Computed values

formula; space group; case; method; result
NaZr2(PO4)3; R-3c; -; r2SCAN; bulk modulus 94 GPa
rhombohedral TaZr3Se8; R-3m, #166; -; r2SCAN; "surface energy of the lowest termination of the easiest face 0.04 J/m²; work function of the lowest termination of the easiest face 5.12 eV"
C54 titanium digermanide; -; (001) facet; r2SCAN; surface energy 1.6 J/m2
Hf3PN; Cmcm; (130) surface; r2SCAN; surface energy 1.6 J/m2